Computed values

According to DFT (PBEsol), ordered Sn₀.₁Ge₀.₉ [I4̄m2] has an energy of formation of 0.02 eV per atom.
According to r2SCAN meta-GGA, CaMgAgY [F4̄3m] has an elastic constant C44 of 27.48 GPa, a Poisson's ratio (Hill average) of 0.300, a longitudinal speed of sound in a polycrystal of 4.098 km/s, a transverse speed of sound in a polycrystal of 2.188 km/s and an elastic Debye temperature of 244.7 K.
According to DFT (PBEsol), ordered Sn₀.₈₇₅Ge₀.₁₂₅ [Cm] has a lowest optical phonon at the zone centre (negative if imaginary) of 26.69 cm⁻¹.
According to HSE06 hybrid DFT, ZnNiO2 [Pmmm] has a transverse speed of sound in a polycrystal of 3.682 km/s and an elastic Debye temperature of 579.5 K.